Simulation summary

According to transition-state theory on rev-vdW-DF2//r²SCAN+rVV10, SnCl4 adsorbed on amorphous Si3N4 with 4.3 NH2 and 4.3 NH per nm² (1.16 nm² cell) (remark: not checked against measurements; one patch of a glass that a learned potential made; the slab has a lower form) has a molecular desorption activation energy from the local Arrhenius slope at 250 °C of 1.26 eV, a base-10 logarithm of the rate constant for desorption of the intact molecule in s⁻¹ at 150 °C of 2.8, a base-10 logarithm of the rate constant for desorption of the intact molecule in s⁻¹ at 250 °C of 5.7, a base-10 logarithm of the rate constant for desorption of the intact molecule in s⁻¹ at 350 °C of 7.6 and a base-10 logarithm of the rate constant for desorption of the intact molecule in s⁻¹ at 450 °C of 9.0.

According to transition-state theory on ωB97M-V//r²SCAN+rVV10, tetrakis(dimethylamido)hafnium adsorbed on a full inhibitor layer of (dimethylamino)trimethylsilane (bound by SiMe3(NMe2) + H* → SiC3H9* + C2H7N; 0.7 per nm²) on methylated amorphous SiO2 as a model for SiOCH, with 2.8 Si–CH3 nm⁻² and 1.4 OH nm⁻² (surface cell area 1.45 nm²) (remark: not checked against measurements; one patch of a glass that a learned potential made; the slab may have a lower form; with estimated vibrations) has a molecular desorption activation energy from the local Arrhenius slope at 250 °C of 0.85 eV, a base-10 logarithm of the rate constant for desorption of the intact molecule in s⁻¹ at 150 °C of 9.0, a base-10 logarithm of the rate constant for desorption of the intact molecule in s⁻¹ at 250 °C of 11.0 and a base-10 logarithm of the rate constant for desorption of the intact molecule in s⁻¹ at 350 °C of 12.2.